Computed values

Rh₂O₃(II), (010) surface plane, 7.7 Å film by HSE12 => IP 6.23 eV